First-principles data

We ran HSE06 on r2SCAN geometries on a Zn atom (neighbours O at 1.87, 1.90, 1.96 and 2.12 Å; H at 1.79 Å; nearest metal In at 3.06 Å; 1.79 Å from the defect) at interstitial H (charge 0; as H on metal; nearest metals Zn at 1.8 Å, In at 2.1 Å, In at 2.7 Å, Ga at 3.2 Å and In at 3.5 Å) in a-InGaZnO₄ (cooling rate 270 K/ps) (remark: a learned potential made the glass; the structure isn't a minimum in HSE06; the isotropic part lacks core polarization; this form is never the stable one in HSE06) and found that its isotropic ⁶⁷Zn hyperfine coupling is -63.3 MHz, its principal ⁶⁷Zn hyperfine value (smallest in size) is -49.1 MHz, its principal ⁶⁷Zn hyperfine value (middle in size) is -60.4 MHz and its principal ⁶⁷Zn hyperfine value (largest in size) is -80.3 MHz.